According to HSE06 hybrid DFT, Ga6Pd5NiHf6 (P-6) (intermediate pair) has a density of states within about 0.4 eV of the Fermi level of 0.259 states/eV per atom.
At the optB88-vdW level, the point defect Vac_V⁰ (site 2 of 5) in FeV11 (C2/m) (supercell of 24 atoms) shows a density of states within about 0.4 eV of the Fermi level of 1.346 states/eV per atom.
According to HSE06 hybrid DFT, Co4BC (Fdd2) has a density of states within about 0.4 eV of the Fermi level of 0.464 states/eV per atom.
At the WC level, the point defect Ni_V in AlB2-type VB2 (site fraction 1/8) shows a density of states within about 0.4 eV of the Fermi level of 0.397 states/eV per atom.
At the HSE12s level, the point defect Cr_W in RuWHfC (P-6m2) (site fraction 1/8) shows a density of states within about 0.4 eV of the Fermi level of 0.443 states/eV per atom.
According to mBEEF, the point defect B_i⁰ in WTi2 (I4/mmm) (supercell of 27 atoms) has a density of states within about 0.4 eV of the Fermi level of 1.275 states/eV per atom.
At the DFT-LDA level, Ti3Mn8Al (P3m1) shows a density of states within about 0.4 eV of the Fermi level of 1.178 states/eV per atom.
According to r2SCAN meta-GGA, the point defect La_i⁰ in In12La3Ca (P4/mmm) (supercell of 32 atoms) (remark: doubtful: a label or description may not fit the structure that was computed) has a density of states within about 0.4 eV of the Fermi level of 0.474 states/eV per atom.
At the HISS level, Rh3HfGe2 (P63/mmc) shows a density of states within about 0.4 eV of the Fermi level of 0.198 states/eV per atom.
At the DFT (PBEsol) level, TaNb3Au8 (Immm) shows a density of states within about 0.4 eV of the Fermi level of 0.351 states/eV per atom, a shear modulus (Hill average) of 76.36 GPa, a Young's modulus (Hill average) of 204.4 GPa, a highest zone-centre vibration of the computed cell of 202.1 cm⁻¹, an energy of mixing from NbAu2 and TaAu2 in the P6/mmm structure of -1.294 meV/atom and a Poisson's ratio (Hill average) of 0.338.
At the MVS level, the point defect Sn_V in W3V2N5 (P-6m2) (site fraction 1/8) (remark: doubtful: the cells may differ in a second way, such as a distortion that only some of them made, so their differences needn't come from the stated change) shows a density of states within about 0.4 eV of the Fermi level of 0.391 states/eV per atom.
According to mBEEF, Ni3V (P63/mmc) has a density of states within about 0.4 eV of the Fermi level of 0.826 states/eV per atom.
According to HSE06 hybrid DFT, the point defect Hf_Zr (site 1 of 2) in TiZr4C5 (C2/m) (site fraction 1/12) has a density of states within about 0.4 eV of the Fermi level of 0.110 states/eV per atom.
According to DFT (PBEsol), the point defect V_Ag⁰ (site 2 of 4) in BiIn2Ag9 (P4/mmm) (supercell of 24 atoms) has a density of states within about 0.4 eV of the Fermi level of 0.304 states/eV per atom.
According to TM, the point defect Sc_Ti in Al9NbTi2 (I4/mmm) (site fraction 1/8) has a density of states within about 0.4 eV of the Fermi level of 0.372 states/eV per atom.
According to HSE06 hybrid DFT, Pb substituting for Al (site 1 of 3) in Mg5Al9 (R-3m) (1 in 36) has a density of states within about 0.4 eV of the Fermi level of 0.362 states/eV per atom.
At the SCAN level, Ir8Nb (I4/mmm) shows a density of states within about 0.4 eV of the Fermi level of 0.869 states/eV per atom.
According to WC, the point defect Fe_Co (site 3 of 3) in NiCo3Si4 (P4/mmm) (16.7% Fe-doped) has a density of states within about 0.4 eV of the Fermi level of 0.629 states/eV per atom, a spin polarisation near the Fermi level of -20.67 %, a net spin moment of the cell of 2.719 μB and a largest spin moment on one atom of 0.978 μB.
At the r2SCAN meta-GGA level, the point defect Cd_Bi in BiAl2Pd9 (P4/mmm) (site fraction 1/4) shows a density of states within about 0.4 eV of the Fermi level of 0.527 states/eV per atom.
At the r2SCAN meta-GGA level, AuAg3Y2Mg2 (I4mm) shows a density of states within about 0.4 eV of the Fermi level of 0.520 states/eV per atom, a shear modulus (Hill average) of 28.77 GPa, a Young's modulus (Hill average) of 75.97 GPa, an energy of mixing from MgYAu2 and MgYAg2 in the P4/mmm structure of -7.122 meV/atom, a Poisson's ratio (Hill average) of 0.320 and a longitudinal speed of sound in a polycrystal of 3.830 km/s.
At the r2SCAN meta-GGA level, the point defect V_Si⁰ (next to 3 Ge and 1 Si) in Ge3Si4C3 (Cm) (supercell of 30 atoms) shows a density of states within about 0.4 eV of the Fermi level of 0.151 states/eV per atom.
At the DFT (PBEsol) level, ScY3Mg2 (P4/mmm) shows a density of states within about 0.4 eV of the Fermi level of 1.318 states/eV per atom.
According to r2SCAN meta-GGA, a neutral Pd vacancy in UPdSb2 (P4/nmm) (32-atom cell) (remark: doubtful: the cells may be in different spin or electronic states, so their differences needn't come from the stated change) has a density of states within about 0.4 eV of the Fermi level of 0.701 states/eV per atom.
At the r2SCAN meta-GGA level, Ti2WNbO8 (Cmm2) shows a density of states within about 0.4 eV of the Fermi level of 0.400 states/eV per atom.
According to DFT (PBEsol), the point defect Ga_In (5-fold site) in In2Ag2Ca (Fmmm) (site fraction 1/12) has a density of states within about 0.4 eV of the Fermi level of 0.448 states/eV per atom.
According to HSE06 hybrid DFT, the point defect N_i⁰ in Mo2W3Nb3 (Immm) (supercell of 32 atoms) has a density of states within about 0.4 eV of the Fermi level of 0.388 states/eV per atom.
At the r2SCAN meta-GGA level, the point defect Mn_V in V2ZnO4 (I41/amd) (site fraction 1/8) (remark: doubtful: the run may have ended in a false, metastable or unconverged electronic or spin state) shows a density of states within about 0.4 eV of the Fermi level of 0.319 states/eV per atom.
At the r²SCAN+D3(BJ)-ATM level, a neutral Se vacancy (site 1 of 3) in HfZrSe3Te (P-3m1) (36-atom cell) shows a density of states within about 0.4 eV of the Fermi level of 0.339 states/eV per atom.
At the r2SCAN meta-GGA level, the point defect V_Ni⁰ (next to 8 Al, 2 Co, 3 Ni and 1 Ru) in Al6Ni3Co2Ru (Pmm2) (supercell of 24 atoms) shows a density of states within about 0.4 eV of the Fermi level of 0.374 states/eV per atom and a spin polarisation near the Fermi level of 8.37 %.
According to DFT (PBEsol), the point defect Cu_Zn in ZnIr2V (P4/mmm) (site fraction 1/8) has a density of states within about 0.4 eV of the Fermi level of 0.766 states/eV per atom.
At the DFT (PBEsol) level, ZrAgZn2 (P4/mmm) shows a density of states within about 0.4 eV of the Fermi level of 0.547 states/eV per atom.
At the vdW-DF-cx level, the point defect In_Zn in Zn2Au2LaBa (P-3m1) (site fraction 1/8) shows a density of states within about 0.4 eV of the Fermi level of 0.748 states/eV per atom.